Calculated properties

r2SCAN+rVV10 gives lone potassium atom on a free-standing one-layer 1T-SnS2 membrane with one missing S atom in the top face (transition-state structure for through-plane migration across the sheet) a height relative to the layer mid-plane (negative below) of -0.52 angstrom, an atoms-in-molecules (AIM) charge on K of 0.75 e, a μ_K (Hirshfeld) of 0.04 Bohr magnetons, a N↑ − N↓ of 1 Bohr magnetons, a shortest K-S distance of 2.81 angstrom and a shortest K-Sn distance of 3.41 angstrom.

r2SCAN+rVV10 gives lone tin atom on a free-standing one-layer 1T-HfSe2 membrane with one missing Se atom in the top face (transition-state structure for through-plane migration across the sheet) a height relative to the layer mid-plane (negative below) of -0.87 angstrom, an atoms-in-molecules (AIM) charge on Sn of 0.12 e, a shortest Sn-Se distance of 2.46 angstrom, a shortest Sn-Hf distance of 2.67 angstrom and a distortion energy of the sheet of 3.37 eV.

rev-vdW-DF2 predicts that one Mn atom on free-standing monolayer 1H-TaS2 with O in place of one S of the upper face (where it lands from above) (remark: the same calculation in r2SCAN+rVV10 missed its lab check) has a height relative to the layer mid-plane (negative below) of 2.16 angstrom.

r2SCAN+rVV10 predicts that single Cd atom on freestanding h-BN monolayer with a 21.8° tilt grain boundary of pentagon-heptagon (5-7) pairs containing B-B bonds (at its adsorption site for approach from above) (remark: this method missed its lab check) has a height relative to the layer mid-plane (negative below) of 3.02 angstrom.